## Zn3Au8Ag2 (Cmmm, no. 65)
r2SCAN results
dNN(Au–Zn): 2.56 angstrom
dNN(Ag–Au): 2.79 angstrom

## ordered SrMg0.8Zn0.2 (P4/mmm, no. 123)
r2SCAN results
dNN(Sr–Zn): 3.43 angstrom
dNN(Sr–Mg): 3.61 angstrom

## FePd3Cu2 (Cmmm)
r2SCAN results
dNN(Fe–Pd): 2.56 angstrom
dNN(Pd–Cu): 2.58 angstrom

## U2CuBa3S9 (Cm, no. 8)
r²SCAN+rVV10 results
dNN(Cu–S): 2.27 angstrom
dNN(U–S): 2.51 angstrom
dNN(Ba–S): 3.25 angstrom